First-principles data

| Formula | Space group | Case | Theory | Remark | Result |
|---|---|---|---|---|---|
| L12-ordered Fe3Pt | - | vanadium substituting for platinum, sublattice concentration 1/8 | PBEsol+DMFT | - | largest lasting moment of a d shell in the paramagnet 2.221 μB; largest instantaneous moment of a d shell 2.612 μB |
| Ga1 Ge1 Mn2(110) surface | I4mm | 3.8 Å thick film | PBEsol+DMFT | - | largest lasting moment of a d shell in the paramagnet 3.806 μB; largest instantaneous moment of a d shell 3.900 μB |
| AlB2-type TiB2 | P6/mmm | - | PBEsol+DMFT | - | largest lasting moment of a d shell in the paramagnet 0.060 μB; largest instantaneous moment of a d shell 1.551 μB; mass enhancement of the quasiparticles 1.086 |
| NiWO4 | P2/c | - | PBEsol+DMFT | not the ground state | largest lasting moment of a d shell in the paramagnet 1.814 μB; largest instantaneous moment of a d shell 1.871 μB |
| WV2MoSe8 | Cm | - | PBEsol+DMFT | - | largest lasting moment of a d shell in the paramagnet 0.404 μB; largest instantaneous moment of a d shell 1.834 μB; mass enhancement of the quasiparticles 1.349 |
| S10 Sn3 V2 | C2/m | - | PBEsol+DMFT | - | largest lasting moment of a d shell in the paramagnet 0.822 μB; largest instantaneous moment of a d shell 1.893 μB; mass enhancement of the quasiparticles 1.652 |
| Ca1 Co2 Sn2(100) surface | I4/mmm | 8.3 Å thick film | PBEsol+DMFT | - | largest lasting moment of a d shell in the paramagnet 1.131 μB; largest instantaneous moment of a d shell 1.646 μB; mass enhancement of the quasiparticles 2.755 |
| Ni1 Si2 | Fm-3m | - | PBEsol+DMFT | - | largest lasting moment of a d shell in the paramagnet 0.000 μB; largest instantaneous moment of a d shell 0.973 μB |
| Al8 Fe1 Rh2 | - | film with its surfaces parallel to the (001) planes, ~11 Å thick, indexed on the ordered crystal's axes | PBEsol+DMFT | not the ground state | largest lasting moment of a d shell in the paramagnet 0.582 μB; largest instantaneous moment of a d shell 1.803 μB; mass enhancement of the quasiparticles 1.411 |
| Al3 Co3 Ti1 W1 | P-4m2 | - | PBEsol+DMFT | - | largest lasting moment of a d shell in the paramagnet 0.403 μB; largest instantaneous moment of a d shell 1.653 μB |
| Fe1 Mg1 O6 Sn2 | R3 | neutral Sn_Fe defect, cell size N_atoms = 40 | PBEsol+DMFT | - | largest lasting moment of a d shell in the paramagnet 3.868 μB; largest instantaneous moment of a d shell 3.886 μB |
| N1 Ni8 | Fm-3m | Fe_Ni defect (13-fold site), sublattice concentration 1/32 | PBEsol+DMFT | - | largest lasting moment of a d shell in the paramagnet 2.209 μB; largest instantaneous moment of a d shell 2.560 μB |
| Fe5 Si1 | P-3m1 | - | PBEsol+DMFT | - | largest lasting moment of a d shell in the paramagnet 2.209 μB; largest instantaneous moment of a d shell 2.532 μB |
| MgVI4 | R-3m | - | PBEsol+DMFT | - | largest lasting moment of a d shell in the paramagnet 3.024 μB; largest instantaneous moment of a d shell 3.115 μB |
| B2 Rh5 Sc2 V1 | P4/mbm | neutral Rh_V defect, cell size N_atoms = 40 | PBEsol+DMFT | - | largest lasting moment of a d shell in the paramagnet 1.119 μB; largest instantaneous moment of a d shell 2.088 μB |
| Te9 V2 | C2/c | neutral F_i defect, cell size N_atoms = 44 | PBEsol+DMFT | doubtful: the cells may differ in a second way, such as a distortion that only some of them made, so their differences needn't come from the stated change | largest lasting moment of a d shell in the paramagnet 1.631 μB; largest instantaneous moment of a d shell 2.288 μB |
| Al1 Fe4 Hf1 | F-43m | vanadium substituting for hafnium, sublattice concentration 1/4 | PBEsol+DMFT | - | largest lasting moment of a d shell in the paramagnet 1.108 μB; largest instantaneous moment of a d shell 2.055 μB |
| WCo4Al | P-3m1 | (10-10) surface, 4.0 Å film | PBEsol+DMFT | - | largest lasting moment of a d shell in the paramagnet 0.867 μB; largest instantaneous moment of a d shell 1.635 μB; mass enhancement of the quasiparticles 2.184 |
| BaNi2SnSb | P4/nmm | - | PBEsol+DMFT | - | largest lasting moment of a d shell in the paramagnet 0.131 μB; largest instantaneous moment of a d shell 0.965 μB |
| TiS | P63/mmc | (11-20) surface, 4.8 Å film | PBEsol+DMFT | - | largest lasting moment of a d shell in the paramagnet 0.450 μB; largest instantaneous moment of a d shell 1.619 μB; mass enhancement of the quasiparticles 1.357 |
| Mo2 N4 Ti1 V1(11-20) surface | P3m1 | 4.2 Å thick film | PBEsol+DMFT | - | largest lasting moment of a d shell in the paramagnet 0.253 μB; largest instantaneous moment of a d shell 1.746 μB; mass enhancement of the quasiparticles 1.196 |
| Ca2 Cr1 O6 Ta1 | C2/m | neutral Cr_Ca defect, cell size N_atoms = 40 | PBEsol+DMFT | not the ground state | largest lasting moment of a d shell in the paramagnet 3.893 μB; largest instantaneous moment of a d shell 3.949 μB |
| Cu2 Ni1 Pd1 | R-3m | - | PBEsol+DMFT | - | largest lasting moment of a d shell in the paramagnet 0.384 μB; largest instantaneous moment of a d shell 1.030 μB; mass enhancement of the quasiparticles 2.133 |
| γ-Ni2SiO4 | - | Pt_Ni defect, sublattice concentration 1/8 | PBEsol+DMFT | - | largest lasting moment of a d shell in the paramagnet 1.896 μB; largest instantaneous moment of a d shell 1.924 μB |